Task: estimate the r2SCAN+SOC result for ScRuGa (P-62m).
Answer: volume 16.2 Å³ per atom

Task: estimate the r2SCAN result for CuVO3 (copper vanadium oxide) (Cm).
Answer: volume 14.6 Å³ per atom